Rb3ThNp3Se8 (C2/m), 237Np Mössbauer spectrum by r2SCAN+rVV10 -> mean isomer shift δ with respect to NpAl2 24 mm/s
Rb4Np3S10 (I4/mmm), 237Np Mössbauer spectrum by r2SCAN+rVV10 -> mean isomer shift δ with respect to NpAl2 -24 mm/s